Simulation summary

Calculations on Cs2SrNb2O7 (space group C2/m) with r2SCAN shifted to the HSE06 gap yield an onset of direct absorption at 1 per μm of 4.27 eV, a calculated onset above band gap of 1.16 eV, an onset of direct absorption at 10 per μm of 4.60 eV, a direct absorption at 589 nm of 0.00 per μm and an efficiency of an ideal solar cell 0.5 μm thick by direct absorption of 0.0 %.
Calculations on rhombohedral TlCeIn$_{2}$Br$_{6}$ (space group R3, #146) with r2SCAN+U shifted to the HSE06 gap yield an onset of direct absorption at 1 per μm of 4.35 eV, a calculated onset above band gap of 0.50 eV, an onset of direct absorption at 10 per μm of 5.51 eV, a direct absorption at 589 nm of 0.00 per μm and an efficiency of an ideal solar cell 0.5 μm thick by direct absorption of 0.0 %.
Calculations on monoclinic BaGa$_{2}$I$_{8}$ (space group C2/m, #12) with r2SCAN+rVV10 shifted to the HSE06 gap yield an onset of direct absorption at 1 per μm of 3.09 eV, a calculated onset above band gap of 0.17 eV, an onset of direct absorption at 10 per μm of 3.61 eV, a direct absorption at 589 nm of 0.00 per μm and an efficiency of an ideal solar cell 0.5 μm thick by direct absorption of 3.7 %.
Calculations on orthorhombic NaNbO$_{3}$ (space group Pnma, #62) with r2SCAN shifted to the HSE06 gap yield an onset of direct absorption at 1 per μm of 3.75 eV, a calculated onset above band gap of 0.32 eV, an onset of direct absorption at 10 per μm of 4.00 eV, a direct absorption at 589 nm of 0.00 per μm and an efficiency of an ideal solar cell 0.5 μm thick by direct absorption of 0.5 %.
Calculations on monoclinic BaZnMnF$_{7}$ (space group P2$_{1}$/c, #14) with r2SCAN+U shifted to the HSE06 gap yield an onset of direct absorption at 1 per μm of 3.73 eV, a calculated onset above band gap of 0.11 eV, an onset of direct absorption at 10 per μm of 6.42 eV, a direct absorption at 589 nm of 0.00 per μm and an efficiency of an ideal solar cell 0.5 μm thick by direct absorption of 0.5 %.
Calculations on trigonal BiMnInO$_{6}$ (space group P-31c, #163) with r2SCAN+U shifted to the HSE06 gap yield an onset of direct absorption at 1 per μm of 2.97 eV, a calculated onset above band gap of 0.23 eV, an onset of direct absorption at 10 per μm of 3.40 eV, a direct absorption at 589 nm of 0.00 per μm and an efficiency of an ideal solar cell 0.5 μm thick by direct absorption of 4.7 %.
With r2SCAN+rVV10 shifted to the HSE06 gap, we obtain for rhombohedral CaAl$_{6}$(SO$_{4}$)$_{4}$(OH)$_{12}$ (space group R-3m, #166) an onset of direct absorption at 1 per μm of 8.57 eV, a calculated onset above band gap of 0.62 eV, an onset of direct absorption at 10 per μm of 9.59 eV, a direct absorption at 589 nm of 0.00 per μm and an efficiency of an ideal solar cell 0.5 μm thick by direct absorption of 0.0 %.
With r2SCAN+rVV10 shifted to the HSE06 gap, we obtain for triclinic BaBi$_{2}$F$_{12}$ (space group P-1, #2) an onset of direct absorption at 1 per μm of 4.88 eV, a calculated onset above band gap of 0.04 eV, an onset of direct absorption at 10 per μm of 5.20 eV, a direct absorption at 589 nm of 0.00 per μm and an efficiency of an ideal solar cell 0.5 μm thick by direct absorption of 0.0 %.
Calculations on orthorhombic ZnBeS$_{2}$ (space group Pna2$_{1}$, #33) with r2SCAN shifted to the HSE06 gap yield an onset of direct absorption at 1 per μm of 4.89 eV, a calculated onset above band gap of 0.23 eV, an onset of direct absorption at 10 per μm of 5.38 eV, a direct absorption at 589 nm of 0.00 per μm and an efficiency of an ideal solar cell 0.5 μm thick by direct absorption of 0.0 %.
Calculations on orthorhombic Rb$_{5}$VO$_{4}$F$_{2}$ (space group Amm2, #38) with r2SCAN shifted to the HSE06 gap yield an onset of direct absorption at 1 per μm of 5.45 eV, a calculated onset above band gap of 0.28 eV, an onset of direct absorption at 10 per μm of 5.52 eV, a direct absorption at 589 nm of 0.00 per μm and an efficiency of an ideal solar cell 0.5 μm thick by direct absorption of 0.0 %.
Calculations on orthorhombic BiP$_{5}$O$_{14}$ (space group Pnma, #62) with r2SCAN shifted to the HSE06 gap + spin-orbit coupling yield an onset of direct absorption at 1 per μm of 5.91 eV, a calculated onset above band gap of 0.02 eV, an onset of direct absorption at 10 per μm of 5.91 eV, a direct absorption at 589 nm of 0.00 per μm and an efficiency of an ideal solar cell 0.5 μm thick by direct absorption of 0.0 %.
Calculations on monoclinic CsKWS$_{4}$ (space group P2$_{1}$/m, #11) with r2SCAN+rVV10 shifted to the HSE06 gap yield an onset of direct absorption at 1 per μm of 2.93 eV, a calculated onset above band gap of 0.04 eV, an onset of direct absorption at 10 per μm of 3.20 eV, a direct absorption at 589 nm of 0.00 per μm and an efficiency of an ideal solar cell 0.5 μm thick by direct absorption of 5.4 %.